DFT results

Q: What does r2SCAN give for tetragonal LaNiBC (space group P4/nmm)?
A: The ΔHf is -0.40 eV atom⁻¹.

Q: What does B3LYP-D3(BJ) saddle energies with OrbMol vibrations in transition-state theory give for GeH₂Cl₂ at a temperature of 200 °C?
A: The log10 of the selectivity toward oxide is -5.75.

Task: estimate the PBEsol result for HfO2: monoclinic HfO2 with 2 N and 1 O added, structure 13e186.
Answer: total energy change from the initial state 0.32 eV

Q: What does r²SCAN+rVV10 give for cubic intermetallic Ca₂NiPd (space group Fm3̄m)?
A: The maximum atomic magnetic moment μ_max is 0.41 μ_B, the magnetic polarization J is 0.00 T, the Fermi-level spin polarization magnitude is 0.0 % and the energetic preference for ferromagnetism over the lowest-lying alternative ordering is -6 meV per magnetic atom.

Q: What does PBE give for LaPt3Be2 (space group P6/mmm)?
A: The volumetric mass density is 12.96 g/cm^3, the energy relative to the most stable decomposition products is -77 meV atom⁻¹, the atomisation energy per atom is 5.67 eV atom⁻¹ and the DOS at the Fermi level is 0.34 per eV per atom.

Q: What does HSE06 give for hexagonal Mg₃BN₃?
A: The computed energy gap is 2.54 eV.

Q: What does PBEsol give for SiC: 4H-SiC with 2 Al and 3 C added, and 2 Si removed, in charge state −1, structure fc2be6?
A: The total energy change from the initial state is 0.65 eV.

Task: estimate the r2SCAN result for the tetragonal BaNi₂As₂(102) surface (space group I4/mmm) (spin polarization neglected).
Answer: surface energy 0.69 J m-2